Calculated properties

SnGeO4 (space group I41md)
functional: PBE
unit-cell edge length a: 6.616 angstrom
c-axis lattice parameter: 6.150 angstrom
density ρ: 6.301 g/cc
mean nearest-neighbour (NN) spacing: 1.933 angstrom
mean bond length at the Ge site for 6-fold coordination: 1.952 angstrom